Computed values

a-In-Zn-O (cation ratio In:Zn = 2:1), In atom (bonded to 5 O; 3.42 Å from the defect) at interstitial H (charge -1; as a hydroxyl; nearest metals Zn at 2.5 Å, Zn at 2.6 Å, Zn at 2.6 Å, In at 2.7 Å and In at 2.8 Å); HSE06 on r2SCAN geometries (remark: such values missed their lab check, which had only other elements; a learned potential made the glass; it may ionize in a larger cell; metals trap two of the electrons, and in HSE06 such forms are almost never as stable as charge +1); quadrupole coupling C_Q of ¹¹⁵In -226 MHz